Calculated properties

Within DFT-r2SCAN, olivine-type NaGdGeO4 is found to have a Ge 4p orbital occupancy per atom of 1.0, an occupied Ge 4p band centre relative to the VBM of -3.29 eV, an O 2p orbital occupancy per atom of 5.0 and an occupied O 2p band centre relative to the VBM of -1.60 eV.
Mg2RhZn (space group Pm, #6) was studied in DFT-r2SCAN, where its Rh 4d orbital occupancy per atom equals 8.9, its mean energy of the filled rhodium 4d states measured from the Fermi level equals -2.27 eV, its Zn 3d orbital occupancy per atom equals 10 and its mean energy of the filled zinc 3d states measured from the Fermi level equals -7.48 eV.
SmPdTl (space group P-62m, #189) was studied in DFT-r2SCAN, where its Tl 6p orbital occupancy per atom equals 2.1 and its mean energy of the filled thallium 6p states measured from the Fermi level equals -2.14 eV.
PdAgAu (space group C2, #5) was studied in DFT-r2SCAN, where its Pd 4d orbital occupancy per atom equals 9.5, its mean energy of the filled palladium 4d states measured from the Fermi level equals -2.15 eV, its Ag 4d orbital occupancy per atom equals 9.9, its mean energy of the filled silver 4d states measured from the Fermi level equals -4.50 eV, its Au 5d orbital occupancy per atom equals 9.8 and its mean energy of the filled gold 5d states measured from the Fermi level equals -4.18 eV.